First-principles data

CsAlH2 in Cmcm, (100) surface, 11.9 Å film
functional: r2SCAN+SOC
ionization energy: 2.08 eV

gallium arsenide in P42/mnm, No. 136, (100) surface, t_film = 17.3 Å
functional: PBEsol+D3(BJ)
ionization energy: 5.07 eV
observed: GaAs (F-43m): ionisation energy 5.4 eV (single crystal, (100) face, 298 K, photoemission yield spectroscopy)

Ti2HgBr4 in C2/m, (010) surface, 8.6 Å film
functional: HISS
ionization energy: 4.84 eV

In2Ba3O4S2 in I4/mmm, No. 139, (101) surface, t_film = 4.2 Å
functional: r2SCAN+D3(BJ)-ATM
ionization energy: 5.02 eV

LaTlSeTe in R3m, (11-20) surface, 11.2 Å film
functional: rSCAN
ionization energy: 4.46 eV

La2NSeF in C2/m, No. 12, (110) surface, t_film = 3.8 Å
functional: HISS
remark: doubtful: the cells may differ in a second way, such as a distortion that only some of them made, so their differences needn't come from the stated change
ionization energy: 4.34 eV

scandium oxybromide in Pmmn, No. 59, two-dimensional crystal, layer count 2
functional: r2SCAN+D3(BJ)-ATM
ionization energy: 7.62 eV

ZnCaBaAs2 in Cmc21, No. 36, (110) surface, t_film = 16.7 Å
functional: DFT-PBEsol
ionization energy: 2.87 eV

Sc2GeTe4 in P-1, (001) surface, 19.2 Å film
functional: DFT-r2SCAN
ionization energy: 5.05 eV

SnTiS4 in Imma, No. 74, (110) surface, t_film = 10.0 Å
functional: DFT-r2SCAN
ionization energy: 6.50 eV

strontium pyrophosphate in C2/m, No. 12, (110) surface, t_film = 17.0 Å
functional: vdW-DF-C09
ionization energy: 5.11 eV

ordered NaCl0.8Br0.2 in C2/m, No. 12, (010) surface, t_film = 6.0 Å
functional: PBEsol+D3(BJ)
ionization energy: 5.93 eV